| Compound | Symmetry | System | Theory | Remark | Result | measured |
|---|---|---|---|---|---|---|
| Cu2InSn | Pmmn | - | HSE12s | - | average DOS within approximately ±0.2 eV of the Fermi level 0.292 states/eV per atom | - |
| nickel monosilicide (NiSi) | Pmmn | - | optB88-vdW | - | average DOS within approximately ±0.4 eV of the Fermi level 0.286 states/eV per atom | - |
| InAl2N3 | Cc | (010) surface, 4.9 Å film | SG4 | - | ionization potential 4.60 eV | - |
| iron distannide (FeSn2) | Fmmm | lead replacing iron, 1/12 substitution | DFT (r2SCAN) | - | average DOS within approximately ±0.4 eV of the Fermi level 0.492 states/eV per atom; spin polarisation near the Fermi level -2.50 %; total spin magnetic moment of the cell 2.413 μ_B; largest single-site spin moment (m_max) 2.747 μ_B | - |
| La2Pd2Sn | P4/mbm | (100) face, thickness t = 3.9 Å | DFT (PBEsol) | doubtful | average DOS within approximately ±0.2 eV of the Fermi level 1.033 states/eV per atom | - |
| TiTa2NbC4 | P4/mmm | neutral C vacancy (next to 1 Nb, 4 Ta and 1 Ti), 32-atom cell | HSE12 | - | average DOS within approximately ±0.4 eV of the Fermi level 0.249 states/eV per atom | - |
| InGa3N3As | Cm | (010) surface, 8.7 Å film | r2SCAN+D4 | - | EA 4.50 eV | - |
| Pb3Zn2S5 | C2/m | neutral Pb-on-Zn antisite, 30-atom cell | optPBE-vdW | - | theoretical maximum bandgap in the neighbourhood of the Fermi energy 1.226 eV; theoretical highest occupied to lowest unoccupied eigenvalue gap 1.226 eV | - |
| TlBiSSe | R3m | - | DFT (PBEsol) | - | theoretical highest occupied to lowest unoccupied eigenvalue gap 0.145 eV | - |
| Pt2Ag3 | - | (110) thin film, ≈9-Å-thick layer, film plane {210} in the underlying cubic frame, outermost Ag exchanged for Li | DFT (r2SCAN) | - | average DOS within approximately ±0.2 eV of the Fermi level 0.544 states/eV per atom | - |
| Pd7Cu5 | C2/m | - | DFT (PBEsol) | - | average DOS within approximately ±0.4 eV of the Fermi level 1.068 states/eV per atom | - |
| cadmium germanium nitride (CdGeN2) | Pna2_1 | (010) face, thickness t = 6.9 Å | hybrid DFT (HSE06) | - | theoretical electronic band gap 2.15 eV | - |
| CaZnP | C2/m | (001) face, thickness t = 12.5 Å | rSCAN | doubtful: it includes the strain energy of another functional's geometry | surface energy γ 0.55 J m⁻² | - |
| NbS | P-3m1 | Mo substituting for Nb, 1 in 18 | r2SCAN+SOC | - | substitution energy 1.36 eV | - |
| K3YB2O6 | Pnnm | Cl substituting for O (site 2 of 2), 1 in 24 | DFT (r2SCAN) | - | unit-cell parameter a 7.050 Å; lattice parameter b 9.334 Å; c 5.577 Å; d_avg (doped site to nearest atom) 2.005 Å; per-atom volume change ΔV/V0 4.135 % | - |
| ScHfZn2 | P4/mmm | neutral zinc on the hafnium site, 32-atom simulation cell | DFT (PBEsol) | - | average DOS within approximately ±0.4 eV of the Fermi level 0.746 states/eV per atom | - |
| perovskite YGaO3 | Pnma | cadmium replacing gallium, 1/8 substitution | N12 | doubtful: it includes the strain energy of another functional's geometry | substitution energy 4.66 eV | - |
| Sr2CaIn2As4 | C2/m | - | DFT (PBEsol) | - | unit-cell parameter a 15.95 Å; lattice parameter b 4.226 Å; c 7.393 Å; ρ_calc 5.205 g/cm^3; ⟨dNN⟩ 2.793 Å; β angle of the conventional unit cell 107.5 ° | - |
| CsCO3 | R-3c | (11-20) face, thickness t = 5.9 Å | DFT (PBEsol) | - | vacuum work function 5.89 eV | - |
| TaCr2 | Fd-3m | Bi substituting for Ta, 1 in 8 | DFT-LDA | doubtful: it includes the strain energy of another functional's geometry | substitution energy 2.46 eV | - |
| chromium oxytrifluoride (CrOF3) | P4_1 | vanadium replacing chromium, 1/8 substitution | DFT (r2SCAN) | - | unit-cell parameter a 5.165 Å; c 8.888 Å; d_avg (doped site to nearest atom) 1.543 Å; per-atom volume change ΔV/V0 0.677 % | - |
| LiTiSi2O6 clinopyroxene | C2/c | (110) face, thickness t = 12.6 Å | HSEsol | doubtful: it includes the strain energy of another functional's geometry | surface energy γ 0.82 J m⁻² | - |
| InAu2Sb | P-6m2 | - | WC | - | average DOS within approximately ±0.4 eV of the Fermi level 0.361 states/eV per atom | - |
| GaAlSe3 | Cc | - | PBEsol+D3(BJ) | doubtful: it includes the strain energy of another functional's geometry | ΔEf -0.64 eV atom⁻¹ | - |
| LaCu2Zn4 | I4/mmm | (101) face, thickness t = 12.1 Å | HSEsol | - | average DOS within approximately ±0.2 eV of the Fermi level 0.402 states/eV per atom | - |
| Sc4HfAl2 | R-3m | (0001) surface, 21.8 Å film | r2SCAN+SOC | - | average DOS within approximately ±0.2 eV of the Fermi level 1.079 states/eV per atom | - |
| ordered Ga0.8Al0.2Sb | I-4 | (100) face, thickness t = 4.8 Å | hybrid DFT (HSE06) | - | theoretical direct band gap 0.428 eV | Ga0.8Al0.2Sb (alloy, F-43m): band gap 0.94 eV (300 K, cast ingot, p-type 8.6e17 to 2.8e18 cm-3, optical) |
| TaCo2Ni | - | (0001) thin film, ≈12-Å-thick layer, indices in the ordered crystal's lattice basis | hybrid DFT (HSE06) | doubtful | vacuum work function 4.66 eV | - |
| InGaSeTe | - | iodine replacing selenium in a sheet, 1/9 substitution | r2SCAN+D3(BJ)-ATM | doubtful | total spin magnetic moment of the cell 0.000 μ_B; largest single-site spin moment (m_max) 0.000 μ_B | - |
| HfTaC2 | R-3m | vanadium replacing tantalum, 1/7 substitution | DFT-LDA | doubtful: it includes the strain energy of another functional's geometry | substitution energy 0.97 eV | - |
| HgTeCl | - | sheet | SG4 | - | ionization potential 5.26 eV | - |
| orthorhombic copper metagermanate | - | sodium replacing germanium, 1/6 substitution | MS-B86bl | not the ground state | theoretical highest occupied to lowest unoccupied eigenvalue gap 0.000 eV | - |